DFT results

* the reaction cyclo[CH(CH(CH3)2)CH2CH2CH(CH3)CH2CH2]* → cyclo[C(CH(CH3)2)CH2CH2CH(CH3)CH2CH2]* + H* on Ru(10-15): rev-vdW-DF2 (remark: not checked against measurements) reaction energy (each species adsorbed separately) -0.18 eV
* cyclo[C(CHCH)CHCHCHCHCH](ads) + O(ads) → cyclo[C(CCH)CHCHCHCHCH](ads) + OH(ads) on Mo(110): RPBE//rev-vdW-DF2 (remark: not checked against measurements) reaction energy (each species adsorbed separately) 0.48 eV